First-principles data

rev-vdW-DF2 run on H atom transfer from adsorbed SiH2Cl to the Si-terminated Mo5Si3(110) surface, leaving SiHCl* (remark: not checked against measurements) finished: reaction energy (each species adsorbed separately) = -0.06 eV
HSE06 on r²SCAN geometries run on amorphous In-Ga-O with In:Ga = 1:1, Ga atom (bonded to 4 O; 3.12 Å from the defect) at an O vacancy holding two H (charge 0; as two H on metals; the missing O was bonded to 2 In and 1 Ga; nearest metals Ga at 1.9 Å, In at 2.1 Å, In at 2.2 Å, Ga at 3.6 Å and In at 3.7 Å) (remark: such values missed their lab check; a learned potential made the glass) finished: quadrupole coupling C_Q of ⁷¹Ga = -6.1 MHz
ωB97M-V/SMD//B3LYP-D4 run on third transition state in the aqueous cleavage of the Ge-Ge bond of GeH(OH)2-GeH3 (a cluster model of germanium) by HF2⁻, 3 further explicit waters, etchant at 1 mol/L, associative path; at this point: 2 H transfers finished: intrinsic atomic orbital charge on the central Ge = 1.54 e, intrinsic atomic orbital charge on the leaving Ge = -0.17 e
HSE06 on r²SCAN geometries run on a-InGaZnO4 model prepared by cooling at 3 K/ps, Ga atom (bonded to 5 O at 1.80 to 2.19 Å), quenched structure 7, no defects (remark: such values missed their lab check; a learned potential made the glass) finished: quadrupole coupling C_Q of ⁷¹Ga = 20.6 MHz
HSE06-D3//r²SCAN+rVV10 run on CH3F on clean Si(100)-p(2×2) with buckled dimers, intact molecule, surface coverage 0.85 nm^-2 (remark: the same calculation in r2SCAN+rVV10 missed its lab check) finished: adsorption energy (negative if bound) = -0.41 eV
scalar-relativistic r²SCAN run on isolated neutral Mg–Re diatomic system, lowest-energy state found, μ > 0 for Re(δ+) polarity finished: dipole moment (0.6 Å apart) = 1.00 D, dipole moment (0.7 Å apart) = 1.68 D, dipole moment (0.8 Å apart) = 0.96 D, dipole moment (0.9 Å apart) = 0.65 D, dipole moment (1 Å apart) = -1.01 D, dipole moment (1.1 Å apart) = -1.27 D
optB88-vdW//r²SCAN+rVV10 run on hydroxylated m-ZrO2(-111) with 4.5 bridging OH/nm², tetrakis(dimethylamido)hafnium adsorbed on a full inhibitor layer of butanal (bound by butanal + H* → C4H9O*; 3.0 per nm²), less one molecule per cell,, 1.33 nm² supercell (remark: not checked against measurements) finished: molecular adsorption energy (negative if bound) = -2.00 eV
LAK run on V_O defect in the W(110)–m-HfO2(010)–W(110) sandwich, in m-HfO2, 6.3 Å from the outermost atomic plane of the electrode at interface 1, coordinated by 3 Hf, 9.4×10¹³ cm⁻² (remark: one site in one model; far spins add noise; not checked against measurements) finished: formation energy at the electrode's Fermi level (against O2 molecules) = 6.74 eV, scavenging energy to move this site's O into the electrode (negative if favourable) (between the electrode's inner atoms) = 7.54 eV, energy to move this site's O to the nearer interface (negative if favourable) = 1.87 eV
HSE run on Al0.25Ga0.75N(0001) with an overlayer of Al2O3, N atom (bonded to 1 Al at 1.91 Å and 3 Ga at 1.94 to 1.97 Å; 3.2 Å from the defect's centre; 6.1 Å into the Al0.25Ga0.75N from the interface at the N face (000-1) of Al0.25Ga0.75N) at an N vacancy (charge +1; 6.1 Å into the Al0.25Ga0.75N from the interface at the N face (000-1) of Al0.25Ga0.75N) in a stack (remark: one small model of the interface; the glass has partly ordered) finished: intrinsic-atomic-orbital (IAO) charge of N (ground state) = -0.90 e
RPBE run on Ge diffusion along the Σ7 (321)[-111] symmetric tilt grain boundary in fcc Au (remark: the same calculation in r2SCAN missed its lab check) finished: segregation energy from its most stable site in bulk Au (negative if bound) = -0.43 eV
optB88-vdW//rev-vdW-DF2 run on Ru(CH2CHCHCH2)* + O* → Ru(CH2CHCHCH)* + OH* on Ru(0001) (remark: this method puts whole depositions too far uphill) finished: reaction energy (each species adsorbed separately) = 0.47 eV
LAK on r²SCAN geometries run on amorphous In-Ga oxide (In:Ga = 1:2), In atom (neighbours O at 2.12, 2.16, 2.16, 2.17, 2.24 and 2.29 Å; nearest metal Ga at 3.16 Å; 5.08 Å from the defect) at an O vacancy (charge +1; the missing O was bonded to 2 In and 2 Ga; nearest metals Ga at 1.7 Å, In at 2.0 Å, In at 2.4 Å, Ga at 2.5 Å and Ga at 3.4 Å) (remark: a learned potential made the glass; this form is never the stable one in HSE06) finished: net s spin on the atom (in its PAW sphere) = 0.003 electrons, net p spin on the atom (in its PAW sphere) = 0.002 electrons, net d spin on the atom (in its PAW sphere) = 0.001 electrons
DLPNO-CCSD(T)/CBS//B3LYP-D4 plus ωB97M-V/SMD solvation run on Si–C bond cleavage in the SiC or SiCO cluster model Si(OH)3-CH2SiH3 by HF2⁻ in aqueous solution, 1 further explicit water, etchant at 1 mol/L, associative path (remark: this method missed its lab check; with so few waters the separated reactants lie too high, so the etchant seems too reactive) finished: Gibbs energy of the reactant complex relative to the separated reactants (25 °C) = 9.5 kJ/mol, Gibbs energy of the first transition state relative to the separated reactants (Si-F forms, 25 °C) = 57.3 kJ/mol, Gibbs energy of the intermediate relative to the separated reactants (adduct, 25 °C) = 42.9 kJ/mol, Gibbs energy of the second transition state relative to the separated reactants (Si-C breaks and H transfer, 25 °C) = 137.6 kJ/mol, Gibbs energy of the product complex relative to the separated reactants (25 °C) = -73.2 kJ/mol
ωB97M-V//ωB97X-D3(BJ) run on reaction TaF2(OH)(g) + e⁻ → TaF2(g) + OH⁺(g) + 2e⁻ (remark: not checked against measurements; a ground state's spin is unsure) finished: thermochemical threshold energy at 0 K = 18.67 eV
GGA-PBEsol run on hydroxylated α-cristobalite SiO2(101) (single silanols, 4.9 OH/nm²), band of the antisymmetric N-H stretch of NH2 bonded to Hf (one mode per cell) at the reacting site after the step O-HfCl3* + NH3 → O-HfCl2(NH2)* + HCl (earlier: HfCl4 binds at O-H and loses Cl as HCl), cell area 1.6 nm² (remark: not checked against measurements; the product may have lower forms) finished: infrared intensity (per cell, field normal to the surface) = 11 km/mol
r²SCAN run on Pt-for-Ta substitution in amorphous Ta50Si20N30, averaged over sites (remark: not checked against measurements; a learned potential made the glass; some hops differ from the host atom's; sites were chosen for an easy hop of the host's atom) finished: binding energy to a neighbouring Ta vacancy (positive if they attract) = 0.18 eV, activation energy of the vacancy hop relative to Ta's own (barrier difference less binding) = -1.18 eV
HSE run on Y-doped ferroelectric ZrO2 (Pca21, 6.25% cation substitution, 1.56% of O sites vacant for charge compensation) with dopants filling adjacent (001) cation planes one after another, Zr30Y2O63 cell at its equilibrium lattice parameters finished: mean static permittivity (at fixed strain) = 27.6, mean optical permittivity = 4.61, static permittivity along the long axis a (at fixed strain) = 21.3, static permittivity along b (at fixed strain) = 28.6, static permittivity along the polar axis c (at fixed strain) = 33.0
harmonic transition-state theory on rev-vdW-DF2 run on WBr5* + Zn* → WBr4* + ZnBr* on W(110) (remark: this method missed its lab check on barriers; only an estimate, as no saddle converged) finished: log10 of the forward rate constant in s⁻¹ (200 °C, per site at unit coverages) = 9.5, log10 of the forward rate constant in s⁻¹ (300 °C, per site at unit coverages) = 10.1, log10 of the forward rate constant in s⁻¹ (400 °C, per site at unit coverages) = 10.4, log10 of the backward rate constant in s⁻¹ (300 °C, per site at unit coverages) = 4.4
TASK run on near-interface Ge dangling bond with two Si and one Ge back-bonds at SiO2 on strain-relaxed Si0.25Ge0.75(001), depth in Si0.25Ge0.75 = 1.4 Å, relative to interface 1 (remark: one site in one model; the same calculation in HSE06 failed its lab check on Si and SiC) finished: effective correlation energy U (charge 0) = 0.73 eV
r²SCAN+rVV10 run on a-WO3 surface (4.1 OH nm⁻²) representing the native oxide of tungsten, reaction C2H3O2* + H2O → AcOH + OH* at a full inhibitor layer of acetic acid (bound by AcOH + OH* → C2H3O2* + H2O; 3.4 per nm²), 1.46 nm² supercell (remark: this method missed its lab check on layers' densities and losses; one patch of a glass that a learned potential made; other bonds change too) finished: reaction energy (from the separated reactants to the adsorbed products) = -1.02 eV, reaction energy (from the separated reactants to the separated products) = -0.46 eV, desorption energy of the gaseous product = 0.56 eV
transition-state theory on r²SCAN+rVV10 run on OH-terminated amorphous Al2O3 (7.2 OH nm⁻²), Mo(CO)6 adsorbed on a full inhibitor layer of 1,3-dimethylimidazol-2-ylidene (bound by IMe → IMe*; 0.9 per nm²), 1.11 nm² supercell, gas pressure 10 Pa (remark: not checked against measurements; one patch of a glass that a learned potential made; the slab has a lower form; with estimated vibrations) finished: log10 of the equilibrium fractional coverage by the intact molecule, ignoring reactions (250 °C) = -5.0
CCSD(T)//ωB97X-D3(BJ) run on the gas-phase dissociative ionization e⁻ + AlCl3(NH3) → AlCl2(NH3) + Cl⁺ + 2 e⁻ (remark: not checked against measurements) finished: thermochemical threshold energy at 0 K = 18.26 eV
HSE06 (relaxed in HSE06) + transition-state theory with r²SCAN prefactors run on O-vacancy defect in a-In-Ga-Zn-O of metal composition In:Ga:Zn = 1:3:6 (atomic), structure 3, 154 atoms per cell (remark: a learned potential made the glass; not checked against measurements) finished: log10 of the defect's diffusivity in cm²/s (charge +2, at 100 °C) = -21.6, log10 of the defect's diffusivity in cm²/s (charge +2, at 200 °C) = -17.2, log10 of the defect's diffusivity in cm²/s (charge +2, at 300 °C) = -14.4, log10 of the defect's diffusivity in cm²/s (charge +2, at 400 °C) = -12.4
r²SCAN+rVV10 run on wurtzite AlN with Zn on 16.7% of the cation sites and V on 8.33% of the cation sites, stress-free, one quasi-random Al36Zn8V4N48 cell finished: effective coordination number of N = 3.8, mean bond length of N = 1.894 Å